DFT results

compound; symmetry; system; functional; remark; γ_surf [J/m2]
tungsten oxytetrabromide(130) slab; I4, #79; -; DFT (r2SCAN); -; 0.05
HgSnS; P21/m; (10-2) surface; r²SCAN+rVV10; -; 0.28
LiNi₂P₂(103) slab; I4/mmm, #139; spin polarization neglected; DFT (r2SCAN); -; 0.96
ScTaN₂(101̄1) slab; P6₃/mmc, #194; -; DFT (r2SCAN); -; 2.72
Zr₃NiRuRhIn₃(123̄1) slab; P6̄, #174; spin polarization neglected; DFT (r2SCAN); -; 1.62
Al₂GeS(102) slab; I4̄2d, #122; -; DFT (r2SCAN); -; 0.82
TlCo₂Te₂(131) slab; Cmmm, #65; -; DFT (r2SCAN); -; 0.23
PtZn₃(110) slab; Pm3̄m, #221; -; DFT (r2SCAN); -; 1.15
CaLaNb₂O₃N₃(100) slab; Pm, #6; -; DFT (r2SCAN); -; 1.49
RbSbF₄(011) slab; Ama2, #40; -; DFT (r2SCAN); -; 0.22
gallium(III) sulfide(0001) slab; R3̄m, #166; -; r²SCAN+rVV10; -; 0.15
β-silver orthovanadate(213) slab; -; -; DFT (r2SCAN); perhaps lowered by a distortion; 0.41
Ti₂Sn₃O₁₀(110) slab; Pca2₁, #29; -; DFT (r2SCAN); -; 1.42
YRhTe(100) slab; F4̄3m, #216; -; r²SCAN+rVV10; -; 1.26
ZnGaAsS(112̄3) slab; R3m, #160; -; r²SCAN+rVV10; may be polar; 0.93
PtB₅P₇O₂₆(171) slab; P2, #3; -; DFT (r2SCAN); may be polar; 0.93
ordered Mg₀.₂Cd₀.₈S(121) slab; I4̄, #82; -; r²SCAN+rVV10; may be polar; 0.82
Li₅Au₅Sb(112̄0) slab; P3m1, #156; -; r²SCAN+rVV10; -; 0.82
Ca3(BO3)2; Pnnm; (103) surface; DFT (r2SCAN); -; 0.84
Be₂PH(103) slab; I4̄2d, #122; -; DFT (r2SCAN); perhaps lowered by a distortion; 0.11
Cu3Mg2SbO6; R-3c; (10-11) surface; DFT (r2SCAN); may be polar; 1.36
Zr3GaO; Cmcm; (130) surface; DFT (r2SCAN); -; 1.57
Ca₆RuBi₂(101) slab; P2₁/c, #14; -; DFT (r2SCAN); -; 0.47
Sn5S6; C2/m; (100) surface; r²SCAN+rVV10; -; 0.17
GeTe₄(211) slab; I4̄2d, #122; -; r²SCAN+rVV10; perhaps lowered by a distortion; 0.36
GdAlNb2O6; Ima2; (141) surface; DFT (r2SCAN); -; 1.49
ScTiO₂(BO₃); Cc, #9; (111) face; DFT (r2SCAN); -; 0.90
cuprite cuprous oxide(110) slab; -; -; DFT (r2SCAN); -; 0.99
AgZn2InTe4; I-4; (102) surface; r²SCAN+rVV10; may be polar; 0.51
NaMn₂FeO₆(001) slab; C2/m, #12; -; r²SCAN+U; -; 0.40
Zr₂OsPtSb₂(113) slab; P4̄m2, #115; -; DFT (PBEsol); -; 1.87
CsHg₂Cl₅(011) slab; P2₁/m, #11; -; r²SCAN+rVV10; -; 0.19